First-principles data

We ran ωB97M-V//ωB97X-D3(BJ) on gaseous MoCl5(NH2) (name: amidopentachloromolybdenum) (remark: not checked against measurements) and found that its vertical ionization potential is 10.53 eV and its adiabatic ionization potential with rearrangement of the cation is 8.46 eV.
We ran DFT-r2SCAN on interstitial Br in CuAl2 (I4/mcm) (most stable site, Br next to 4 Al and 4 Cu, host Al displaced off the lattice sites, Br taken from HBr with release of H2) (remark: not checked against measurements; the small cell strains the interstitial, raising its energy) and found that its heat of solution without zero-point correction is 3.09 eV and its ZPE-corrected solution energy is 3.09 eV.
We ran rev-vdW-DF2 on Ni(iPr-amd)2 adsorbed on Al/Ni-terminated NiAl(110) precovered with 8.5 H per nm² (1.64 nm² cell, iPr-amd: N,N'-diisopropylacetamidinate) and found that its closest N(ads)–Al(surf) contact is 2.15 Å, its maximum C–C bond distance in the adsorbate is 1.54 Å, its longest nickel-nitrogen bond length in the adsorbate is 2.03 Å and its longest carbon-nitrogen bond length in the adsorbate is 1.52 Å.
When Ni(CH2CHCH2)2* → Ni(CH2CHCH2)(CH2CHCH)* + H* on Ni(111) is calculated with harmonic transition-state theory on r2SCAN+rVV10//rev-vdW-DF2 (remark: the same calculation in rev-vdW-DF2 missed its lab check on barriers; it probably has a faster way to split), the lg(k_fwd/s⁻¹) at 200 °C is 8.9, the lg(k_fwd/s⁻¹) at 300 °C is 9.7, the lg(k_fwd/s⁻¹) at 400 °C is 10.3, the base-10 logarithm of the per-site reverse rate constant in s⁻¹ at 300 °C and unit coverages is 4.0 and the base-10 logarithm of the reactive sticking coefficient at 300 °C is 0.0.
We ran ωB97X-D3(BJ) on an intermediate of the gas-phase ligand exchange Ru(Me-amd)2(CO)2 + Al(CH3)3 → Ru(Me-amd)(CH3)(CO)2 + Al(Me-amd)(CH3)2 (singlet, with both the old and the new bonds; Me-amd: N,N'-dimethylacetamidinate) and found that its aluminum–nitrogen distance for the bond that the reaction forms is 1.88 Å and its MBO(Al–N) for the bond formed during the reaction is 0.82.
We ran RPBE on Al at the Σ5 (001) twist grain boundary in fcc Ir (one solute atom per 0.74 nm²) (remark: only its sign in r2SCAN was checked against measurements) and found that its solute-induced change in the work of separation per solute atom in the Rice-Wang model, solute staying where cleavage leaves it (negative = embrittling) is -0.02 eV.
We ran r2SCAN on HSE06 geometries on a cobalt substitutional on hafnium in m-HfO2 (charge +2, spin 3/2, about C1 symmetry, nucleus: O with 1 Co at 1.84 Å and 2 Hf at 2.11 to 2.15 Å, 1.84 Å from the atom with the most spin) (remark: a lower, rearranged state exists; the ground state is unsure) and found that its eQV_zz/h at the ¹⁷O nucleus is -6.74 MHz and its Voronoi spin population of the atom is 0.063 electrons.
We ran DFT-r2SCAN on a tellurium-vacancy complex (v(Si)–Te(Si)) in diamond cubic Si (total magnetization (μB): 1 for q = +1, 2 for q = 0) (remark: the spin is unsure) and found that its configuration-coordinate difference ΔQ between the q = +1 and q = 0 equilibrium geometries is 3.13 amu^½ Å and its largest atom displacement on changing charge state, +1/0 is 0.23 Å.
We ran RPBE on rescaled r2SCAN geometries on a free-standing 0.69 nm thick (111) film of Al (Fm-3m) (3 atomic layers, with 7.3 O atoms/nm² adsorbed in an ordered layer on the top face, 300 K, current along [1-21]) (remark: not checked against measurements) and found that its Sharvin conductance per width GSh/W at a Fermi-level offset of -0.2 eV is 6.90 G₀/nm, its Sharvin conductance per width GSh/W at a Fermi-level offset of -0.1 eV is 6.75 G₀/nm, its Sharvin conductance per width GSh/W at a Fermi-level offset of +0.1 eV is 5.62 G₀/nm and its Sharvin conductance per width GSh/W at a Fermi-level offset of +0.2 eV is 5.12 G₀/nm.
We ran ωB97M(2) with measured sublimation enthalpies on deposition of solid Mo from gaseous Mo(PF3)6 and H2 by Mo(PF3)6 + 18 H2 → Mo + 6 PH3 + 18 HF, with all other species gaseous (remark: the same calculation in ωB97M-V missed its lab check) and found that its ΔH_298K for the reaction is 11.47 eV.
We ran DFT-r2SCAN on a substitutional carbon impurity in Ge-I (at the measured lattice, charge 0, atom: Ge with 1 C at 2.10 Å and 3 Ge at 2.50 Å, 2.1 Å from the defect) and found that its ground-state Bader charge of Ge is 0.33 e and its Ge Bader charge variation ΔQ with respect to the perfect lattice is 0.33 e.
When the aqueous cleavage of the Ti-O bond of Ti(OH)3-OSi(OH)3 (a cluster model of a silicate of Ti) by water (+3 explicit H2O, pure H2O, hydrolysis) is calculated with PBE0-D3(BJ)/SMD//B3LYP-D4 (remark: this method missed its lab check; the metal has fewer neighbors than in many solids, so may react far more easily than its film; the metal may hold too few waters; ωB97M-V's barriers on metals are below measured ones; forms with a further bridge, which can be much lower, were left out), the Gibbs energy of activation at 25 °C taken as the largest increase from the reactants or any preceding minimum is 27.6 kJ mol⁻¹ and the base-10 logarithm of the per-bond Eyring rate (s⁻¹) in neat water at 25 °C is 8.0.
When one He atom in Zr2Al2O7 glass (diffusion bottleneck of a single cell, ring with 2 Al, 2 Zr and 4 O, center 1.59 Å from the nearest atom of the guest-free host, shortest contact d(He–Al) = 1.74 Å) is calculated with r2SCAN+rVV10 (remark: a learned potential made the glass; bonds of the glass change), the length of the jump through the saddle point is 2.8 Å, the maximum net displacement of a glass atom in the jump over the barrier is 0.4 Å, the migration energy Em for that individual jump from its shallower side, computed with coarser settings is 0.48 eV and the hopping barrier for that one jump from its deeper minimum, using coarser settings is 1.29 eV.
We ran HISS on the O-site N dopant in amorphous InGaZnO (In/Ga/Zn = 2/2/1) (O site originally coordinated by Ga (1.84 Å), Zn (2.02 Å) and In (2.09 Å)) (remark: a learned potential made the glass; not checked against measurements, and a related check on crystals missed; one site in one model) and found that its (-/+) level's depth below the conduction band minimum is 1.05 eV and its (-/+) level relative to the valence band maximum is 2.35 eV.
We ran r2SCAN+rVV10 on a free-standing (0001) film of 8 cation layers cut from α (corundum, R-3c) Al2O3 (indexed on a 4.8 × 4.8 × 13.0 Å cell, with 3 H2O taken up on each face per 20 Å² cell) (remark: not checked against measurements) and found that its ECoN in cation layer 1 from the surface (mean of both sides) is 5.7, its ECoN in cation layer 2 from the surface (mean of both sides) is 5.8, its ECoN in cation layer 3 from the surface (mean of both sides) is 5.8 and its ECoN in cation layer 4 from the surface (mean of both sides) is 5.8.
When an isolated neutral Sr–Sr atom pair (lowest-lying state found, measured from the free-atom dissociation limit) is calculated with scalar-relativistic r2SCAN (remark: not checked against measurements), the interaction energy at a separation of 0.3 Å is 9122.9 eV, the interaction energy at a separation of 0.35 Å is 6097.0 eV, the interaction energy at a separation of 0.4 Å is 4251.7 eV, the interaction energy at a separation of 0.45 Å is 3102.3 eV, the interaction energy at a separation of 0.5 Å is 2265.1 eV and the interaction energy at a separation of 0.6 Å is 1222.4 eV.